Simulation summary

Calculations on the reaction Ru(tmm)(CO)3 → Ru(tmm)(CO)2* + CO (Ru(tmm)(CO)3 = tricarbonyl(trimethylenemethane)ruthenium) at a full inhibitor layer of bis(dimethylamino)dimethylsilane (bound by SiMe2(NMe2)2 + H* → SiC4H12N* + C2H7N; 2.0 per nm²) on native oxide of molybdenum, modeled as amorphous MoO$_{3}$ with 4.1 OH per nm² (1.46 nm² periodic slab, gas held at 10 Pa) with transition-state theory on rev-vdW-DF2//r2SCAN+rVV10 (remark: not checked against measurements; a structure isn't fully relaxed; from a constrained structure, not a true saddle; one patch of a glass that a learned potential made; with estimated vibrations) yield a log10 of the net rate per site in s⁻¹, ignoring competing reactions (150 °C) of -19.0, a log10 of the net rate per site in s⁻¹, ignoring competing reactions (250 °C) of -15.3 and a log10 of the net rate per site in s⁻¹, ignoring competing reactions (350 °C) of -12.8.

Calculations on the reaction Ge-H* + MoOCl4 → Ge-MoOCl3* + HCl on Si$_{0.5}$Ge$_{0.5}$(100) with Si–Ge dimers each carrying OH on the Si and H on the Ge, the OH alternating sides along the row (1.22 nm² periodic slab, gas held at 10 Pa) with transition-state theory on rev-vdW-DF2//r2SCAN+rVV10 (remark: this method missed its lab check on sticking probabilities; an electron probably moves on adsorption; one random arrangement of the alloy; with estimated vibrations) yield a log10 of the rate constant of the reaction from the adsorbed state in s⁻¹ (250 °C) of 4.2.

Calculations on the reaction [C8H17O3P]H* + MoCl5 → [C8H17O3P]MoCl4* + HCl at a full inhibitor layer of octylphosphonic acid (bound by OctPO3H2 → PC8H18O3* + ½ H2; 5.0 per nm²), less one molecule per cell, on bare TiN(100) surface (1.78 nm² periodic slab model) with r2SCAN+rVV10 (remark: an unconfirmed saddle) yield a Bader charge of the reacting O atom at the transition state of -1.48 e, a Bader charge of the reacting H atom at the transition state of 0.56 e, a Bader charge of the reacting Mo atom at the transition state of 1.69 e and a Bader charge of the reacting Cl atom at the transition state of -0.63 e.

With r2SCAN+rVV10, we obtain for the reaction O-H* + Ru(tmm)(CO)3 → O-Ru(CO)3(tmm·H)* (Ru(tmm)(CO)3 = tricarbonyl(trimethylenemethane)ruthenium) at a full inhibitor layer of (3-aminopropyl)triethoxysilane (bound by APTES + H* → SiC7H18NO2* + C2H6O; 0.7 per nm²) on SiOCH, modeled as methylated amorphous SiO$_{2}$ with 2.8 Si-CH$_{3}$ and 1.4 OH per nm² (1.45 nm² periodic slab model) (remark: one patch of a glass that a learned potential made; the slab may have a lower form) a Bader charge of the reacting O atom at the transition state of -1.47 e, a Bader charge of the reacting H atom at the transition state of 0.60 e, a Bader charge of the reacting Ru atom at the transition state of 0.95 e and a Bader charge of the reacting C atom at the transition state of -0.15 e.

Calculations on the reaction [C4H9S]* + Al(iBu)3 → iBu* + [C4H9S]Al(iBu)2 (Al(iBu)3 = triisobutylaluminium) at a full inhibitor layer of butanethiol (bound by BuSH → C4H9S* + ½ H2; 5.9 per nm²), less one molecule per cell, on clean Mo(110) (1.54 nm² periodic slab, gas held at 10 Pa) with transition-state theory on r2SCAN+rVV10 (remark: not checked against measurements; a structure isn't fully relaxed; from a constrained structure, not a true saddle; with estimated vibrations) yield a log10 of the prefactor of the reaction from the adsorbed state in s⁻¹ (250 °C) of 11.9 and a log10 of the rate constant of the reaction from the adsorbed state in s⁻¹ (250 °C) of -26.3.

With transition-state theory on ωB97M-V//r2SCAN+rVV10, we obtain for the reaction O-H* + Mo(cht)(CO)3 → O-Mo(CO)3(cht·H)* (Mo(cht)(CO)3 = tricarbonyl(cycloheptatriene)molybdenum) on hydroxylated monoclinic ZrO$_{2}$($\bar{1}$11) facet bearing 4.5 bridging OH groups per square nanometer (1.33 nm² periodic slab, gas held at 10 Pa) (remark: r2SCAN+rVV10 missed its lab check on sticking probabilities; a lower, reacted state exists) a log10 of the reverse rate constant in s⁻¹ (250 °C) of 7.6.

With r2SCAN+rVV10, we obtain for the reaction Ru(EtCp)2 → C14H17Ru* + H* (by C-H scission; Ru(EtCp)2 = bis(ethylcyclopentadienyl)ruthenium) at a full inhibitor layer of p-toluidine (bound by toluidine → C7H8N* + ½ H2; 4.0 per nm²), less one molecule per cell, on clean Cu(111) (1.48 nm² periodic slab model) (remark: an unconfirmed saddle; the inhibitors move aside, over an unknown barrier) a reacting C-H distance at the transition state of 1.74 Å, a reacting H-Cu distance at the transition state of 2.40 Å and a reacting C-Cu distance at the transition state of 2.02 Å.

Calculations on the reaction N-H* + Hf(NEtMe)4 → N-Hf(NEtMe)3* + HNEtMe (Hf(NEtMe)4 = tetrakis(ethylmethylamido)hafnium) on 2×1 reconstruction of Si(100) with one NH$_{2}$ and one H coadsorbed on each dimer and NH$_{2}$ at the same end of every dimer in a row (1.18 nm² periodic slab, gas held at 10 Pa) with transition-state theory on r2SCAN+rVV10 (remark: this method missed its lab check on sticking probabilities; crowded by its periodic images) yield a Arrhenius activation energy of the reaction from the adsorbed state (250 °C) of 0.23 eV, a log10 of the prefactor of the reaction from the adsorbed state in s⁻¹ (250 °C) of 12.2, a log10 of the rate constant of the reaction from the adsorbed state in s⁻¹ (250 °C) of 10.0, a log10 of the reverse rate constant in s⁻¹ (250 °C) of 8.6 and a log10 of the reaction probability per collision (250 °C) of -2.8.